DFT-r2SCAN predicts that AlGaS3 (No. 9) (remark: signs depend on the cell's orientation) has a clamped-ion electro-optic coefficient r33 of -0.67 pm/V, a clamped-ion electro-optic coefficient r13 of 0.87 pm/V, a clamped-ion electro-optic coefficient r42 of 0.74 pm/V, a clamped-ion electro-optic coefficient r23 of 0.76 pm/V, a clamped-ion electro-optic coefficient r51 of 0.87 pm/V and a clamped-ion electro-optic coefficient r11 of 0.93 pm/V.
DFT-r2SCAN gives Sr2VO7P (No. 8) (remark: signs depend on the cell's orientation) a clamped-ion electro-optic coefficient r11 of -4.10 pm/V, a clamped-ion electro-optic coefficient r13 of 0.92 pm/V, a clamped-ion electro-optic coefficient r51 of 0.97 pm/V, a clamped-ion electro-optic coefficient r62 of 0.02 pm/V, a clamped-ion electro-optic coefficient r53 of -0.11 pm/V and a clamped-ion electro-optic coefficient r31 of -0.11 pm/V.
DFT-r2SCAN gives CuAu-ordered Ga2AsP (remark: signs depend on the cell's orientation) a clamped-ion electro-optic coefficient r51 of -2.43 pm/V and a clamped-ion electro-optic coefficient r13 of -2.44 pm/V.
DFT-r2SCAN predicts that Bi2GeO5 (No. 8) (remark: signs depend on the cell's orientation) has a clamped-ion electro-optic coefficient r11 of -1.21 pm/V, a clamped-ion electro-optic coefficient r33 of -2.04 pm/V, a clamped-ion electro-optic coefficient r42 of 0.24 pm/V, a clamped-ion electro-optic coefficient r31 of 0.50 pm/V, a clamped-ion electro-optic coefficient r62 of 0.09 pm/V and a clamped-ion electro-optic coefficient r13 of 0.49 pm/V.
DFT-r2SCAN gives Al2GeO4 (No. 40) (remark: signs depend on the cell's orientation) a clamped-ion electro-optic coefficient r13 of 0.24 pm/V, a clamped-ion electro-optic coefficient r51 of 0.23 pm/V, a clamped-ion electro-optic coefficient r23 of 0.24 pm/V, a clamped-ion electro-optic coefficient r33 of 0.94 pm/V and a clamped-ion electro-optic coefficient r42 of 0.21 pm/V.
DFT-r2SCAN gives TaSrAsO6 (No. 149) (remark: signs depend on the cell's orientation) a clamped-ion electro-optic coefficient r22 of -0.49 pm/V and a clamped-ion electro-optic coefficient r41 of 0.00 pm/V.
DFT-r2SCAN predicts that Al5As2PSe3 (No. 25) (remark: signs depend on the cell's orientation) has a clamped-ion electro-optic coefficient r51 of 1.48 pm/V, a clamped-ion electro-optic coefficient r23 of -1.67 pm/V, a clamped-ion electro-optic coefficient r42 of -1.66 pm/V, a clamped-ion electro-optic coefficient r13 of 1.47 pm/V and a clamped-ion electro-optic coefficient r33 of 0.43 pm/V.
DFT-r2SCAN predicts that YTaP2O12S (No. 9) (remark: signs depend on the cell's orientation) has a clamped-ion electro-optic coefficient r11 of -0.61 pm/V, a clamped-ion electro-optic coefficient r33 of 0.76 pm/V, a clamped-ion electro-optic coefficient r21 of 0.63 pm/V, a clamped-ion electro-optic coefficient r23 of -0.12 pm/V, a clamped-ion electro-optic coefficient r42 of -0.13 pm/V and a clamped-ion electro-optic coefficient r13 of -0.69 pm/V.